Task: estimate the ωB97M-V//ωB97X-D3(BJ) result for the gas-phase dissociation SiMe3Cl⁺ → SiMe2Cl⁺ + CH3 (remark: not checked against measurements).
Answer: dissociation energy (T = 0 K) 0.83 eV